At the GGA-PBEsol level, SrTaN<sub>2</sub> [R-3m] shows a volume of 12.9 Å³/atom.

At the GGA-PBEsol level, SrAg<sub>6</sub>F<sub>8</sub> [R-3] (under uniaxial strain of -1.5% in the [1-100] direction) (remark: doubtful) shows a mean electronic relative permittivity of 4.190 and a long-wavelength refractive index (mean over directions) of 2.047.